DFT results

GaP (F-43m) with S on 3.12% of the P sites (7.7×10²⁰ cm⁻³), periodic array of neutral dopants, at the undoped r2SCAN lattice, no spin-orbit coupling | TASK on r2SCAN geometries (remark: not checked against measurements) | number of free electrons per dopant atom 1
BAs (space group F-43m) doped with Se to 2.3×10²¹ cm⁻³ (6.25% substitution of As), neutral dopants arranged periodically, fixed undoped r2SCAN cell, without spin-orbit interaction | LAK on r2SCAN geometries (remark: not checked against measurements) | number of free electrons per dopant atom 1
BAs (F-43m) with Se on 1.56% of the As sites (5.7×10²⁰ cm⁻³), periodic array of neutral dopants, at the undoped r2SCAN lattice, no spin-orbit coupling | TASK on r2SCAN geometries (remark: not checked against measurements) | number of free electrons per dopant atom 1
Hf-doped GaN (P63mc, 2.78% of Ga sites substituted, 1.2×10²¹ cm⁻³), neutral dopants arranged periodically, fixed undoped r2SCAN cell, without spin-orbit interaction | DFT (r2SCAN) (remark: not checked against measurements) | number of free electrons per dopant atom 1
Te-substituted Si3Ge (P-4m2, 3.12% of Ge atoms replaced, dopant density 3.8×10²⁰ cm⁻³), neutral dopants arranged periodically in an ordered alloy, fixed undoped r2SCAN cell, without spin-orbit interaction | LAK on r2SCAN geometries (remark: not checked against measurements) | number of free electrons per dopant atom 2
2H-WSe2 (P63/mmc) containing 2.0×10²¹ cm⁻³ substitutional Cl_Se defects (6.25% of Se sites), layered crystal in bulk form, neutral dopant superlattice, r2SCAN+rVV10 cell parameters of the undoped host, SOC excluded | LAK on r2SCAN+rVV10 geometries (remark: not checked against measurements) | number of free electrons per dopant atom 1
α-Ga2O3 (R-3c) containing 2.6×10²¹ cm⁻³ substitutional Ta on Ga sites (6.25% site fraction), neutral dopants arranged periodically, fixed undoped r2SCAN cell, without spin-orbit interaction | TASK on r2SCAN geometries (remark: not checked against measurements; one dopant per cell can't show mixed charge states; dopant states pin the Fermi level, so the carrier count is an estimate) | number of free electrons per dopant atom 0.10
β-Ga2O3 (C2/m) with I on 5.56% of the O sites (3.2×10²¹ cm⁻³), periodic array of neutral dopants, site beside 3 Ga (1 of them tetrahedral), at the undoped r2SCAN lattice, no spin-orbit coupling | TASK on r2SCAN geometries (remark: not checked against measurements) | number of free electrons per dopant atom 1